Calculated properties

formula & symmetry & system & theory & result \\
\hline
Cu2MgSiSe2S2 & Pmn21 & temperature: 600, bands: hse06, carriers: holes, doping: 19 & AMSET without the carriers' screening of phonons (r2SCAN's bands fitted to HSE06's, with spin-orbit coupling) & mobility of holes at 600 K by AMSET 12 cm²/(V s); mobility of holes at 600 K by AMSET along the second-best axis 5 cm²/(V s); share of polar phonons in the pure crystal's scattering of holes at 600 K 95 %; rate at which polar phonons scatter holes in the pure crystal at 600 K 127.9 per ps; mobility with 10¹⁹ holes per cm³ at 600 K by AMSET 9 cm²/(V s); conductivity with 10¹⁹ holes per cm³ at 600 K by AMSET 14 S/cm \\
GaZn$_{2}$CuTe$_{4}$ & No. 121 & - & AMSET without the carriers' screening of phonons (r2SCAN's bands fitted to HSE06's, with spin-orbit coupling) & mobility of holes at 600 K by AMSET 56 cm²/(V s); peak power factor with holes at 600 K by AMSET 19.8 μW/(cm K²); Seebeck coefficient with 10¹⁹ holes per cm³ at 600 K by AMSET 359 μV/K; peak figure of merit with holes at 600 K for an assumed lattice 0.71; mobility of holes at 600 K by AMSET along the second-best axis 55 cm²/(V s); rate at which polar phonons scatter holes in the pure crystal at 600 K 59.0 per ps \\
CuAlTeSe & Cc & - & AMSET without the carriers' screening of phonons (r2SCAN's bands fitted to HSE06's, with spin-orbit coupling) & mobility of holes at 600 K by AMSET 36 cm²/(V s); peak power factor with holes at 600 K by AMSET 15.6 μW/(cm K²); Seebeck coefficient with 10¹⁹ holes per cm³ at 600 K by AMSET 378 μV/K; peak figure of merit with holes at 600 K for an assumed lattice 0.55; mobility of holes at 600 K by AMSET along the second-best axis 31 cm²/(V s); rate at which polar phonons scatter holes in the pure crystal at 600 K 61.9 per ps \\
chalcopyrite CuBS$_{2}$ & - & - & AMSET without the carriers' screening of phonons (r2SCAN's bands fitted to HSE06's, with spin-orbit coupling) & mobility of holes at 600 K by AMSET 41 cm²/(V s); peak power factor with holes at 600 K by AMSET 31.2 μW/(cm K²); Seebeck coefficient with 10¹⁹ holes per cm³ at 600 K by AMSET 451 μV/K; peak figure of merit with holes at 600 K for an assumed lattice 0.75; mobility of holes at 600 K by AMSET along the second-best axis 40 cm²/(V s); rate at which polar phonons scatter holes in the pure crystal at 600 K 39.4 per ps \\